First-principles data

## amorphous Ga-Zn oxide (Ga:Zn = 1:5), Zn atom (bonded to 4 O at 1.92 to 2.07 Å) (the lower in coupling of 2 such), defect-free, quenched sample 5
LAK on r²SCAN geometries results
remark: such values missed their lab check; a learned potential made the glass
C_Q (e²qQ/h) of ⁶⁷Zn: 17.3 MHz

## amorphous Ga-Zn oxide (Ga:Zn = 1:2), Zn atom (bonded to 5 O; 3.04 Å from the defect) at interstitial H (charge -1; as a hydroxyl; nearest metals Zn at 2.5 Å, Ga at 2.5 Å, Zn at 2.6 Å, Zn at 2.7 Å and Zn at 3.0 Å)
LAK on r²SCAN geometries results
remark: such values missed their lab check; a learned potential made the glass; metals trap two of the electrons, and in HSE06 such forms are almost never as stable as charge +1; includes a lasting rearrangement of the glass
C_Q (e²qQ/h) of ⁶⁷Zn: 21.7 MHz

## amorphous mixed oxide of indium, gallium and zinc in the atomic proportions 1:3:6, Zn atom (bonded to 4 O at 1.94 to 2.04 Å), defect-free, melt-quenched sample 7
r²SCAN with semicore states results
remark: such values missed their lab check; a learned potential made the glass
C_Q (e²qQ/h) of ⁶⁷Zn: 22.4 MHz

## amorphous In-Zn mixed oxide with a molar In-to-Zn ratio of 1:5, Zn atom (bonded to 3 O; to 4 O without the defect; 2.58 Å from the defect) at an O vacancy with one H 3.5 Å away (charge -1; as H on metal; the missing O was bonded to 1 In and 3 Zn; the metals nearest to the vacant site are In at 1.6 Å, Zn at 1.9 Å, Zn at 2.6 Å, Zn at 2.6 Å and Zn at 3.0 Å)
LAK on r²SCAN geometries results
remark: such values missed their lab check; a learned potential made the glass; metals trap two of the electrons, and in HSE06 such forms are almost never as stable as charge +1; includes a lasting rearrangement of the glass
C_Q (e²qQ/h) of ⁶⁷Zn: 54.9 MHz

## amorphous Ga-Zn mixed oxide with a molar Ga-to-Zn ratio of 1:1, Zn atom (bonded to 4 O at 1.88 to 2.10 Å), defect-free, melt-quenched sample 8
LAK on r²SCAN geometries results
remark: such values missed their lab check; a learned potential made the glass
C_Q (e²qQ/h) of ⁶⁷Zn: -27.4 MHz

## amorphous mixed oxide of indium, gallium and zinc in the atomic proportions 2:1:2, Zn atom (bonded to 4 O; 3.90 Å from the defect) at an O vacancy holding one H (charge +1; as H on metal; the missing O was bonded to 1 In and 3 Zn; nearest metals Zn at 1.9 Å, Zn at 2.3 Å, Zn at 2.5 Å, In at 2.8 Å and Zn at 3.8 Å)
LAK on r²SCAN geometries results
remark: such values missed their lab check; a learned potential made the glass
C_Q (e²qQ/h) of ⁶⁷Zn: 15.7 MHz

## amorphous mixed oxide of indium, gallium and zinc in the atomic proportions 5:1:6, Zn atom (bonded to 5 O; 3.54 Å from the defect) at interstitial H (charge -1; as H on metal; nearest metals Zn at 1.7 Å, In at 1.9 Å, Zn at 2.2 Å, Zn at 3.3 Å and Zn at 3.3 Å)
r²SCAN results
remark: such values missed their lab check; a learned potential made the glass; usually not the lowest form at this charge
C_Q (e²qQ/h) of ⁶⁷Zn: -9.0 MHz
asymmetry parameter of the nuclear quadrupole interaction: 0.83

## amorphous In-Zn oxide (In:Zn = 1:2), Zn atom (bonded to 4 O; 3.31 Å from the defect) at an O vacancy with one H 2.9 Å away (charge -1; as H on metal; the missing O was bonded to 1 In and 3 Zn; the metals nearest to the vacant site are Zn at 1.5 Å, Zn at 1.6 Å, Zn at 1.9 Å, In at 2.7 Å and In at 2.9 Å)
HSE06 on r²SCAN geometries results
remark: such values missed their lab check; a learned potential made the glass; metals trap two of the electrons, and in HSE06 such forms are almost never as stable as charge +1
C_Q (e²qQ/h) of ⁶⁷Zn: 22.3 MHz